compound	space group	system	method	remark	formation energy [eV]
In4Ga2As5Sb	P1	neutral As vacancy (site 1 of 5), 24-atom cell, from the pure elements	PET-OMat-S (machine-learned potential)	-	2.19
barium iron tantalate (Ba2FeTaO6)	No. 225	neutral Fe on the Ta site (Fe_Ta), 40-atom supercell, referenced to the pure elements	r²SCAN	not the ground state	7.44
Ca2AlGeP	P21/m	neutral Al vacancy, 30-atom cell, from the pure elements	MS-B86bl	doubtful: it includes the strain energy of another functional's geometry	1.85
Pt3Ru5	No. 35	neutral Pt vacancy (V_Pt) (site 2 of 2), Ru-rich limit, 32-atom supercell	PBEsol	-	1.96
Fe3LiO12Sr4	No. 229	neutral O interstitial (O_i), 40-atom supercell, referenced to the pure elements	PBEsol	-	1.42
AgCaLaSe3	No. 11	neutral Ca vacancy (V_Ca), 24-atom supercell, referenced to the pure elements	r²SCAN	-	6.00
ClFr2H	No. 166	neutral Cl vacancy (V_Cl), 28-atom supercell, referenced to the pure elements	r²SCAN	-	4.58
InTiZr2	No. 123	neutral In vacancy (V_In), 32-atom supercell, referenced to the pure elements	HSE06	doubtful: it includes the strain energy of another functional's geometry	3.80